trigonal TiSeTe (space group P3m1) by r2SCAN+rVV10 -> mean atomic volume 24.8 Å3/atom
orthorhombic CsRbPdCl₄ (cesium rubidium palladium chloride) (space group Pmmm) by N12 -> shear modulus (VRH average) 5.92 GPa, E_VRH 14.93 GPa, Poisson's ratio νH in the Hill approximation 0.261, speed of sound (longitudinal, polycrystalline) 2.430 km s⁻¹, transverse acoustic velocity vT in polycrystalline form 1.382 km s⁻¹